ZnAlPS (R3m), Li on Al's site by the study of a defect (r2SCAN, against HSE06's band edges, with one trapped carrier's self-interaction removed) → defect formation enthalpy at mid-gap EF under the growth conditions most favourable to the defect 2.33 eV
sodium zinc sulfide (Na6ZnS4) (P6_3mc), phosphorus incorporated on the sulfur sublattice (P_S) by the study of a defect (r2SCAN+rVV10, against HSE06's band edges) → defect formation enthalpy at mid-gap EF under the growth conditions most favourable to the defect 1.54 eV
beryllium tin phosphide (BeSnP2) (I-42d), bismuth incorporated on the tin sublattice (Bi_Sn) by the study of a defect (r2SCAN, against HSE06's band edges) → defect formation enthalpy at mid-gap EF under the growth conditions most favourable to the defect 1.70 eV
ordered In1.5Ga0.5O3 (Ia-3), interstitial silver (Ag_i) by the study of a defect (r2SCAN, against HSE06's band edges) → defect formation enthalpy at mid-gap EF under the growth conditions most favourable to the defect 2.15 eV, silver interstitial defect formation energy relative to the pure element, with the Fermi level at midgap 2.15 eV
lanthanum aluminum oxide (LaAl3O6) (C2/c), interstitial bromine (Br_i) by the study of a defect (r2SCAN, against HSE06's band edges) → defect formation enthalpy at mid-gap EF under the growth conditions most favourable to the defect 2.45 eV, ΔEf of the interstitial (EF at mid-gap, μ of the pure element) 1.37 eV
BeP2 (C2/c), C on P's site by the study of a defect (r2SCAN, against HSE06's band edges) → defect formation enthalpy at mid-gap EF under the growth conditions most favourable to the defect 1.66 eV
wurtzite-stannite Cu2HgGeS4 (Pmn21), interstitial Ni by the study of a defect (r2SCAN, against HSE06's band edges) → defect formation enthalpy at mid-gap EF under the growth conditions most favourable to the defect 1.66 eV, ΔEf of the interstitial (EF at mid-gap, μ of the pure element) 1.13 eV
silver copper indium telluride (AgCu3In4Te8) (P1), interstitial sulfur (S_i) by the study of a defect (r2SCAN+rVV10, against HSE06's band edges) → defect formation enthalpy at mid-gap EF under the growth conditions most favourable to the defect 1.63 eV, ΔEf of the interstitial (EF at mid-gap, μ of the pure element) 1.03 eV